Calculated properties

Al$_3$IrNiRu (P3m1) by HSE12s => density of electronic states g(E) within roughly 0.2 eV on either side of the Fermi level 0.334 states/eV per atom
zinc-blende InP (F-43m), -0.75% biaxial strain parallel to (110) by CAM-B3LYP => theoretical smallest direct gap 3.791 eV; vs experiment: unstrained InP (zincblende, F-43m): band gap = 1.34 eV (300 K, direct)